At the r2SCAN on HSE06 geometries level, N(B) in h-boron nitride (P6_3/mmc, No. 194) (at the measured lattice, charge -1, spin 1/2, about Cs symmetry, nucleus: B with 3 N at 1.38 to 1.48 Å, 2.84 Å from the atom with the most spin, mean of 2 alike) (remark: a lower, rearranged state exists) shows a quadrupole coupling eQVzz/h of ¹¹B of 3.65 MHz and a net spin on the atom (in its Voronoi cell) of 0.017 electrons. According to r2SCAN with half a core hole, an O atom (neighbours Zn at 1.95 Å (which has 4 O), In at 2.07 Å (5 O), In at 2.14 Å (6 O), In at 2.25 Å (5 O); 2.55 Å from the defect) at an O vacancy (charge 0; the missing O was bonded to 3 In and 1 Zn; nearest metals Zn at 1.6 Å, In at 2.0 Å, In at 2.0 Å, In at 2.9 Å and In at 3.1 Å) in a-In-Zn-O (cation ratio In:Zn = 1:1) (remark: such values missed their lab check; a learned potential made the glass) has a shift of the onset of the O K-edge absorption (relative to the same atom without the defect) of -0.51 eV and a shift of the centroid of the O K-edge absorption (relative to the same atom without the defect) of -0.11 eV.